When C18H10F2N2Se4 (P-1) is calculated with rVV10, the E_form is -0.09 eV per atom.
When BaSr2Cu4 (Immm) is calculated with PET-OMat-S (machine-learned potential), the E_form is -0.05 eV per atom.
When Sr4Hf3O10 (I4/mmm) is calculated with TM (remark: doubtful: it includes the strain energy of another functional's geometry), the E_form is -3.41 eV per atom.
We ran DFT-LDA on Pt2NiAgCu8 (P2/m) (remark: doubtful: it includes the strain energy of another functional's geometry) and found that its E_form is -0.03 eV per atom.
We ran mBEEF on NiPtIn3 (P2/m) (remark: doubtful: it includes the strain energy of another functional's geometry) and found that its E_form is -0.39 eV per atom.
We ran MACE-MPA-0 (machine-learned potential) on Y2Ru3RhB4C2 (C222) and found that its E_form is -0.41 eV per atom.
We ran PET-OMat-S (machine-learned potential) on MgCdHg2Se4 (P3m1) (P3m1 order with 30% unlike pairs) and found that its E_form is -0.56 eV per atom.
We ran HSE on In2Si2S5O (Cm) and found that its E_form is -0.79 eV per atom.
When Ru6Al5Sn (Cmmm) is calculated with PET-MAD-S 1.6 (machine-learned potential), the E_form is -0.60 eV per atom.
We ran r²SCAN on CdHg3BeTe5 (R3m) and found that its E_form is -0.26 eV per atom.
We ran PET-OMat-S (machine-learned potential) on VNb7 (P4/mmm) and found that its E_form is 0.03 eV per atom.
When Ta7Fe (I4/mmm) is calculated with PET-OMat-S (machine-learned potential), the E_form is 0.00 eV per atom.
When LaMn2GeSi (I4mm) (spins ferromagnetic) is calculated with GGA-PBEsol, the E_form is -0.53 eV per atom.
We ran OFR2 on SnSc2Se4 (R-3m) (remark: doubtful: it includes the strain energy of another functional's geometry) and found that its E_form is -1.35 eV per atom.
When HfTaTi2O8 (C2/m) is calculated with DFT-LDA (remark: doubtful: it includes the strain energy of another functional's geometry), the E_form is -3.53 eV per atom.
When LiNaBi2S4 (P2/m) is calculated with PET-MAD-S 1.6 (machine-learned potential), the E_form is -0.89 eV per atom.